HCl(ads) → Cl(ads) + H(ads) on Mo(110) with 5.3 Cl atoms per nm² preadsorbed, 1.12 nm² cell by harmonic transition-state theory on RPBE//rev-vdW-DF2 (remark: an adsorbed state may be short-lived; the saddle is mainly another motion than the bond's breaking; the reactant is unbound in this method, so this means little) => 200 °C forward rate constant, log10(k/s⁻¹) 11.5, 300 °C forward rate constant, log10(k/s⁻¹) 11.9, 400 °C forward rate constant, log10(k/s⁻¹) 12.2